formula	case	method	remark	isotropic part of the ⁷⁵As hyperfine interaction [MHz]	axial hyperfine interaction parameter b for ⁷⁵As (where A∥ = a + 2b) [MHz]
cubic gallium monoarsenide	tungsten interstitial (W(i)), charge +1, spin 1/2, about C3v symmetry, nucleus: As with 4 Ga at 2.46 to 2.50 Å and 1 W at 2.89 Å, 2.89 Å from the atom with the most spin, mean of 3 alike	HSE06 hybrid DFT	the isotropic part lacks core polarization; in a test radical the isotropic part was over 25% off the all-electron value	-9.28	-3.09